Calculated properties

1. amorphous Ta2O5–Y2O3–Al2O3 (80 mol% Ta2O5, 13 mol% Y2O3, 7 mol% Al2O3): r²SCAN with HSE06's shift (remark: a learned potential made the glass) calculated Tauc optical gap 4.73 eV, refractive index at a wavelength of 633 nm 2.081
2. amorphous As39S61: r²SCAN with HSE06's shift (remark: a learned potential made the glass; this method failed a lab check: Tauc gap, between like materials) calculated Tauc optical gap 2.21 eV
3. amorphous Si0.83B0.17O0.98N0.62: r²SCAN with HSE06's shift (remark: a learned potential made the glass) calculated Tauc optical gap 5.02 eV, refractive index at a wavelength of 633 nm 1.666
4. amorphous Al0.57Zr0.22Hf0.21O0.99N0.49: r²SCAN with HSE06's shift (remark: a learned potential made the glass) calculated Tauc optical gap 3.89 eV, refractive index at a wavelength of 633 nm 2.102
5. amorphous HfO2–La2O3–TiO2 (66.3 mol% HfO2, 12.4 mol% La2O3, 21.3 mol% TiO2): r²SCAN with HSE06's shift (remark: a learned potential made the glass) calculated Tauc optical gap 4.58 eV, refractive index at a wavelength of 633 nm 2.111
6. amorphous Si58Al42 oxynitride with 24% N: r²SCAN with HSE06's shift (remark: a learned potential made the glass) calculated Tauc optical gap 5.47 eV, refractive index at a wavelength of 633 nm 1.696
7. amorphous Y2O3–ZrO2–SiO2–HfO2 (49.3 mol% Y2O3, 26.9 mol% ZrO2, 13.4 mol% SiO2, 10.4 mol% HfO2): r²SCAN with HSE06's shift (remark: a learned potential made the glass) calculated Tauc optical gap 5.40 eV, refractive index at a wavelength of 633 nm 1.984
8. amorphous SiO2–Al2O3–GeO2 (64.4 mol% SiO2, 13 mol% Al2O3, 22.6 mol% GeO2): r²SCAN with HSE06's shift (remark: a learned potential made the glass) calculated Tauc optical gap 5.85 eV, refractive index at a wavelength of 633 nm 1.535
9. amorphous Si11Sb13Se76 (at.%): r²SCAN with HSE06's shift (remark: a learned potential made the glass; this method failed a lab check: Tauc gap, between like materials) calculated Tauc optical gap 1.48 eV
10. amorphous Ge12Sb26Se25S37 (at.%): r²SCAN with HSE06's shift (remark: a learned potential made the glass; this method failed a lab check: Tauc gap, between like materials) calculated Tauc optical gap 1.87 eV
11. amorphous Ge18S82: r²SCAN with HSE06's shift (remark: a learned potential made the glass; this method failed a lab check: Tauc gap, between like materials) calculated Tauc optical gap 2.39 eV
12. amorphous La2O3–TiO2–ZrO2–HfO2 (32.5 mol% La2O3, 30.5 mol% TiO2, 21.2 mol% ZrO2, 15.9 mol% HfO2): r²SCAN with HSE06's shift (remark: a learned potential made the glass) calculated Tauc optical gap 4.64 eV, refractive index at a wavelength of 633 nm 2.146